HfTi4N5 in I4/mmm, Ta substituting for Hf, 1 in 5 by r2SCAN -> ΔE_sub 1.4 eV
A15 Nb3Al in Pm-3n, Rh substituting for Al, 1 in 8 by PET-OMAD-S (machine-learned potential) -> ΔE_sub -0.4 eV
SrMg2PtIn in I4mm, Hg substituting for In, 1 in 5 by r²SCAN+SOC (remark: doubtful: it includes the strain energy of another functional's geometry) -> ΔE_sub -0.3 eV
Ba2UZnO6 in Fm-3m, vanadium substitutional on uranium, site fraction 1/4 by PBEsol -> ΔE_sub 4.7 eV
HfZrIr4Zn2 in P4/mmm, Ti_Zr defect, site fraction 1/4 by SOGGA (remark: doubtful: it includes the strain energy of another functional's geometry) -> ΔE_sub -0.2 eV
In3Ga4P4As3 in R3m, Sb_P defect (next to 4 In), site fraction 1/12 by HSE06 (remark: doubtful: it includes the strain energy of another functional's geometry) -> ΔE_sub 0.8 eV
Np2Pt2In in P4/mbm, Hf substituting for Np, 1 in 12 by PBEsol (remark: not the ground state) -> ΔE_sub -1.5 eV
Cu3NbS2Te2 in Cmm2, I substituting for Te, 1 in 8 by HSE06 (remark: doubtful: it includes the strain energy of another functional's geometry) -> ΔE_sub 1.0 eV
D022 NbAl3 in I4/mmm, Fe substituting for Al (site 2 of 2), 1 in 27 by SCAN+rVV10 (remark: doubtful: it includes the strain energy of another functional's geometry) -> ΔE_sub 0.9 eV
Zr3Nb2Ge3 in P63/mcm, Sn_Ge defect, site fraction 1/12 by r2SCAN -> ΔE_sub 1.0 eV
A15 V3Pd in Pm-3n, Mo substituting for V, 1 in 24 by r²SCAN+SOC (remark: doubtful: it includes the strain energy of another functional's geometry) -> ΔE_sub 0.4 eV
Hf4AlC2Sb in P-6m2, Ge_Sb defect, site fraction 1/4 by PET-OMAD-S (machine-learned potential) -> ΔE_sub -0.3 eV
NbFeRh6 in P4/mmm, Ni substituting for Fe, 1 in 4 by PBEsol -> ΔE_sub 0.5 eV
SnGe13C2 in Cm, As substituting for Ge (site 1 of 13), 1 in 39 by mBEEF (remark: doubtful: it includes the strain energy of another functional's geometry) -> ΔE_sub 0.7 eV
ScAlN2 in P3m1, Sn substituting for Al (site 1 of 2), 1 in 8 by r2SCAN -> ΔE_sub 4.8 eV
Ti2MoPd in P4/mmm, Re_Mo defect, site fraction 1/8 by AM05 (remark: doubtful: it includes the strain energy of another functional's geometry) -> ΔE_sub -0.6 eV
chalcopyrite MgSiP2, Ge_P defect, site fraction 1/20 by HSE06 (remark: doubtful: it includes the strain energy of another functional's geometry) -> ΔE_sub 2.1 eV
Sr2GeO4 in P21/c, Sn_Ge defect, site fraction 1/4 by r²SCAN+D3(BJ) (remark: doubtful: it includes the strain energy of another functional's geometry) -> ΔE_sub 1.6 eV
Fe13Ga3 in Amm2, Zn_Ga defect (next to 12 Fe and 2 Ga), site fraction 1/6 by r²SCAN+rVV10 (remark: doubtful: it includes the strain energy of another functional's geometry) -> ΔE_sub 0.4 eV
LiZnPO4 in I-4, As_P defect, site fraction 1/5 by PBEsol (remark: doubtful: two programs disagree under PBEsol) -> ΔE_sub 4.1 eV
ordered Ni2Ge0.5Si0.5 in P4mm, Pt_Ni defect (12-fold site), site fraction 1/16 by r2SCAN -> ΔE_sub 0.2 eV
zincblende AlN, Pd_Al defect, site fraction 1/27 by HSE06 -> ΔE_sub 7.1 eV
scheelite-type BaMoO4 in I41/a, Ag_Mo defect, site fraction 1/4 by HSE06 -> ΔE_sub 14.6 eV
ordered Hf0.25Ti0.75O2 in Immm, N_O defect (site 2 of 3), site fraction 1/32 by SevenNet-0 (machine-learned potential) -> ΔE_sub 4.4 eV
Cu2ZnSiS4 in Pmn21, Ge substituting for Si, 1 in 4 by r2SCAN -> ΔE_sub 1.0 eV
MAX-phase V2GaC, Bi_Ga defect, site fraction 1/8 by MACE-MPA-0 (machine-learned potential) -> ΔE_sub 1.7 eV
BiGaO3 in R-3, N_O defect, site fraction 1/24 by PBEsol (remark: doubtful: it relaxed to a cell whose proportions differ from the given one's by over 8%) -> ΔE_sub 4.7 eV
SrLaCu2Sb2 in P-3m1, K_La defect, site fraction 1/4 by r²SCAN+SOC -> ΔE_sub 1.9 eV
ordered InP0.75Sb0.25 in P1, Se_Sb defect (site 1 of 2), site fraction 1/4 by mBEEF (remark: doubtful: it includes the strain energy of another functional's geometry) -> ΔE_sub -0.3 eV
LaPd5P in P4/mmm, Ca_La defect, site fraction 1/4 by r2SCAN -> ΔE_sub 0.2 eV
Ba2GaTe4 in P21/m, P_Te defect (site 2 of 3), site fraction 1/16 by PET-OMat-S (machine-learned potential) (remark: doubtful: the cells may differ in a second way, such as a distortion that only some of them made, so their differences needn't come from the stated change) -> ΔE_sub 1.6 eV
Zr3GeO8 in I-42m, Sn_Zr defect (8-fold site), site fraction 1/12 by r2SCAN -> ΔE_sub 6.5 eV